First-principles data

When the third intermediate in the aqueous cleavage of the Si-N bond of Si(NH2)3-N(CH3)SiH3 (a cluster model of SiCN) by water (helped by H3PO4) (3 further explicit waters, etchant at 1 mol/L, associative path; at this point: adduct) is calculated with ωB97M-V/SMD//B3LYP-D4, the WBI(Si–N_leaving) is 0.79, the IAO-derived charge of the silicon center is 1.76 e, the charge of the departing N atom in the intrinsic atomic orbital basis is -1.02 e and the Wiberg index of the Si–O bond just formed is 0.76.

We ran r2SCAN on the substitutional F-S pair (both on Cu sites) in copper (space group Fm-3m) (108-site supercell, 2.91 Å apart, on lattice sites 2.53 Å apart, sharing no host neighbours) and found that its change in relaxation volume upon pair formation is -0.3 Å³, its maximum displacement d_max of the host atoms is 0.08 Å, its F Bader charge is -0.76 e, its shortest F-Cu interatomic distance is 2.21 Å, its offset Δr(F) from the lattice site is 0.54 Å and its S Bader charge is -0.74 e.

We ran HSE06 on r2SCAN geometries on an In atom (neighbours O at 2.11, 2.13, 2.13 and 2.19 Å; nearest metal In at 3.25 Å; 2.06 Å from the defect) with the most spin in its sphere at an O vacancy (charge +1; the missing O was bonded to 4 In; nearest metals In at 2.1 Å, In at 2.1 Å, In at 2.4 Å, In at 2.4 Å and Ga at 3.8 Å) in a-In-Ga-O (cation ratio In:Ga = 2:1) (remark: a learned potential made the glass; it may ionize in a larger cell) and found that its local s spin magnetization inside the PAW sphere is 0.066 electrons, its p-projected spin density integrated over the atomic PAW sphere is 0.043 electrons and its d-orbital spin population in the atom's PAW sphere is 0.010 electrons.

When the gas-phase reaction PH2(OiPr) → PH3 + Me2CO is calculated with CCSD(T)//PBE0-D3(BJ) (remark: not checked against measurements), the single-step enthalpy barrier at 298 K is 311.4 kJ mol⁻¹.

We ran harmonic transition-state theory on rev-vdW-DF2 on *SiH3F → *SiH2F + *H on t-WSi2(112) (tetragonal phase, Si-terminated) (remark: this method missed its lab check on barriers) and found that its base-10 logarithm of the forward reaction rate constant in s⁻¹ at 200 °C is 9.3, its base-10 logarithm of the forward reaction rate constant in s⁻¹ at 300 °C is 9.6, its base-10 logarithm of the forward reaction rate constant in s⁻¹ at 400 °C is 9.9, its log10 of the site-normalized backward rate constant in s⁻¹ at unit coverages, 300 °C is 0.8 and its log10 of the reactive sticking coefficient at 300 °C is -2.9.

We ran r2SCAN+rVV10 on one Cu atom on free-standing pristine monolayer h-BN (where it lands, in a periodic sheet of 72 atoms) and found that its highest occupied eigenvalue aligned to the electrostatic vacuum potential on the atom's side is -4.22 eV and its E_LUMO vs. vacuum level on the side with the atom is -2.65 eV.

We ran r2SCAN with semicore states on an O atom (bonded to 4 In and 1 Zn at 2.11 to 2.52 Å) in a-InGaZnO4 (cooling rate 270 K/ps) (defect-free quenched configuration #8) (remark: such values missed their lab check; a learned potential made the glass) and found that its oxygen-17 quadrupolar coupling C_Q is 3.94 MHz.

We ran r2SCAN-D4//ωB97X-D3(BJ) on the dissociative attachment process e + H2CS → S⁻ + CH2 in the gas phase (remark: not checked against measurements) and found that its thermochemical threshold at 0 K is 3.20 eV.